Simulation summary

* InAl3P4 (P-43m), Ti on Al's site, an ordered alloy: r2SCAN distance from the Ti atom to its nearest neighbour, P (charge +1) 2.41 Å, displacement of the Ti atom from the lattice site (charge +1) 0.01 Å, distance from the Ti atom to its nearest neighbour, P (charge 0) 2.45 Å, displacement of the Ti atom from the lattice site (charge 0) 0.01 Å, distance from the Ti atom to its nearest neighbour, P (charge -1) 2.48 Å, displacement of the Ti atom from the lattice site (charge -1) 0.00 Å